- heavily zinc-doped SiGe (F-43m, 1.5×10²¹ dopant atoms/cm³ on 6.25% of the germanium sites), ordered alloy, periodic array of neutral dopants, at the undoped r2SCAN lattice, no spin-orbit coupling: TASK on r2SCAN geometries (remark: the same calculation in HSE06 missed its lab check) theoretical change in the band gap (undoped host with as many holes in jellium) 0.070 eV, optical effective mass (undoped host with as many holes in jellium) 0.367 m_e, unscreened plasma energy (undoped host with as many holes in jellium) 3.32 eV
- BAs (F-43m) at a substitutional C doping level of 5.7×10²⁰ cm⁻³ (As-site dopant fraction x = 1.56%), periodic array of neutral dopants, at the undoped r2SCAN lattice, no spin-orbit coupling: DFT (r2SCAN) (remark: the same calculation in HSE06 missed its lab check) theoretical change in the band gap (undoped host with as many holes in jellium) 0.009 eV, optical effective mass (undoped host with as many holes in jellium) 0.327 m_e, unscreened plasma energy (undoped host with as many holes in jellium) 1.55 eV
- CdTe (F-43m) at a substitutional As doping level of 4.5×10²⁰ cm⁻³ (Te-site dopant fraction x = 3.12%), periodic array of neutral dopants, at the undoped r2SCAN+rVV10 lattice, no spin-orbit coupling: LAK on r2SCAN geometries (remark: the same calculation in HSE06 missed its lab check) theoretical change in the band gap (undoped host with as many holes in jellium) 0.007 eV, rise of the absorption edge (undoped host with as many holes in jellium) 0.257 eV, optical effective mass (undoped host with as many holes in jellium) 0.622 m_e, unscreened plasma energy (undoped host with as many holes in jellium) 1.00 eV
- diamond-structure Si (Fd-3m) in which Be replaces 1.56% of the atoms (N_Be = 7.7×10²⁰ cm⁻³), periodic array of neutral dopants, at the undoped r2SCAN lattice, no spin-orbit coupling: HSE06 on r2SCAN geometries (remark: this method missed its lab check) theoretical change in the band gap (undoped host with as many holes in jellium) -0.014 eV, optical effective mass (undoped host with as many holes in jellium) 0.390 m_e, unscreened plasma energy (undoped host with as many holes in jellium) 2.34 eV
- hexagonal ZnO (P63mc) with V substituting for 2.78% of the Zn atoms (1.2×10²¹ cm⁻³), periodic array of neutral dopants, at the undoped r2SCAN lattice, no spin-orbit coupling: HSE06 on r2SCAN geometries (remark: this method missed its lab check) theoretical change in the band gap (undoped host with as many electrons in jellium) -0.136 eV, rise of the absorption edge (undoped host with as many electrons in jellium) 1.223 eV, optical effective mass (undoped host with as many electrons in jellium) 0.437 m_e, unscreened plasma energy (undoped host with as many electrons in jellium) 1.93 eV
- wurtzite CdS (P63mc) with an Cl-for-S substitution level of 1.39%, 2.8×10²⁰ per cm³, periodic array of neutral dopants, at the undoped r2SCAN+rVV10 lattice, no spin-orbit coupling: LAK on r2SCAN geometries (remark: the same calculation in HSE06 missed its lab check) theoretical change in the band gap (undoped host with as many electrons in jellium) 0.000 eV, rise of the absorption edge (undoped host with as many electrons in jellium) 0.715 eV, optical effective mass (undoped host with as many electrons in jellium) 0.317 m_e, unscreened plasma energy (undoped host with as many electrons in jellium) 1.10 eV
- rhenium-doped R3m InGaZnO4 with a dopant concentration of 1.4×10²¹ cm⁻³ (11.1% of the zinc sites), crystal with Ga and Zn in separate layers, periodic array of neutral dopants, at the undoped r2SCAN lattice, site symmetry 1, no spin-orbit coupling: TASK on r2SCAN geometries (remark: the same calculation in HSE06 missed its lab check; another form is close in energy, and other methods may prefer it) theoretical change in the band gap (undoped host with as many electrons in jellium) -0.034 eV, rise of the absorption edge (undoped host with as many electrons in jellium) 1.244 eV, optical effective mass (undoped host with as many electrons in jellium) 0.473 m_e, unscreened plasma energy (undoped host with as many electrons in jellium) 1.99 eV
- AlP (F-43m) with Zn on 1.56% of the Al sites (3.8×10²⁰ cm⁻³), periodic array of neutral dopants, at the undoped r2SCAN lattice, no spin-orbit coupling: LAK on r2SCAN geometries (remark: the same calculation in HSE06 missed its lab check) theoretical change in the band gap (undoped host with as many holes in jellium) 0.013 eV, optical effective mass (undoped host with as many holes in jellium) 0.661 m_e, unscreened plasma energy (undoped host with as many holes in jellium) 0.890 eV
- InAlP2 (P-4m2) with C on 3.12% of the P sites (6.8×10²⁰ cm⁻³), ordered alloy, periodic array of neutral dopants, at the undoped r2SCAN lattice, no spin-orbit coupling: HSE06 on r2SCAN geometries (remark: this method missed its lab check) theoretical change in the band gap (undoped host with as many holes in jellium) -0.005 eV, optical effective mass (undoped host with as many holes in jellium) 0.621 m_e, unscreened plasma energy (undoped host with as many holes in jellium) 1.23 eV
- Si (Fd-3m) with Zn on 1.56% of the Si sites (7.7×10²⁰ cm⁻³), periodic array of neutral dopants, at the undoped r2SCAN lattice, no spin-orbit coupling: TASK on r2SCAN geometries (remark: the same calculation in HSE06 missed its lab check) theoretical change in the band gap (undoped host with as many holes in jellium) 0.034 eV, optical effective mass (undoped host with as many holes in jellium) 0.363 m_e, unscreened plasma energy (undoped host with as many holes in jellium) 2.42 eV
- 2H-phase MoS2 (P63/mmc) with 2.08% Sb-for-S substitution (dopant concentration 7.7×10²⁰ cm⁻³), bulk layered crystal, periodic array of neutral dopants, at the undoped r2SCAN+rVV10 lattice, no spin-orbit coupling: TASK on r2SCAN+rVV10 geometries (remark: the same calculation in HSE06 missed its lab check; the band edge that is followed isn't the host's outermost in this method) theoretical change in the band gap (undoped host with as many holes in jellium) 0.007 eV
- heavily carbon-doped BP (F-43m, 2.7×10²¹ dopant atoms/cm³ on 6.25% of the phosphorus sites), periodic array of neutral dopants, at the undoped r2SCAN lattice, no spin-orbit coupling: TASK on r2SCAN geometries (remark: the same calculation in HSE06 missed its lab check) theoretical change in the band gap (undoped host with as many holes in jellium) 0.040 eV, optical effective mass (undoped host with as many holes in jellium) 0.404 m_e, unscreened plasma energy (undoped host with as many holes in jellium) 3.02 eV